Formula & Symmetry & Theory & E_form [eV atom⁻¹] \\
\hline
monoclinic AlHgSb3Si & No. 6 & r2SCAN+rVV10 & -0.02 \\